Calculated properties

Within r2SCAN+rVV10, the (100) surface of Ni6SiS2 (I4mm) (6.9 Å film) is found to have a specific surface energy of 1.57 J m⁻².